C [Fd-3m], vanadium (V, which isn't a vacancy) on C's site, charge 0, spin 1/2, about D2d symmetry, nucleus: V with 12 C at 1.81 to 2.58 Å, part of the defect and with the most spin
functional: PBEsol on HSE06 geometries
remark: not checked against measurements; not a gapped ground state in this method
eQV_zz/h (⁵¹V): -3.40 MHz